Calculated properties

Sc3Te4 (#55) by hybrid DFT (HSE06) -> DOS near EF (about ±0.4 eV) 0.274 states/eV per atom
(11-20) CoNiPtSi3 surface (#160), d_slab = 3.7 Å by optB88-vdW (remark: doubtful: the cells may differ in a second way, such as a distortion that only some of them made, so their differences needn't come from the stated change) -> E_vac − EF 4.8 eV
(11-20) BaSrTe2 surface (#166), d_slab = 9.6 Å by hybrid DFT (HSE06) -> ionisation energy 4.6 eV
Al5GaP6 (#157) by rMGGAC -> theoretical largest energy gap near the Fermi level 2.620 eV, theoretical highest occupied to lowest unoccupied eigenvalue gap 2.620 eV
RbHgTlCl6 (P312), (11-20) surface, 3.4 Å film by HISS -> ionisation energy 8.7 eV
(10-11) Hf2Ir3Y2 surface (#166), d_slab = 11.7 Å by DFT (r2SCAN) -> γ_surf 1.9 J m⁻²
Sc4SiTe3 (I4/mmm), (100) surface, 5.7 Å film by GAM (remark: doubtful: it includes the strain energy of another functional's geometry) -> γ_surf 0.2 J m⁻²
As4NiPdSr2 (#6) by DFT (r2SCAN) (remark: doubtful: the average over energy may be far from the value at the Fermi level itself, and can even change the other way) -> DOS near EF (about ±0.4 eV) 0.374 states/eV per atom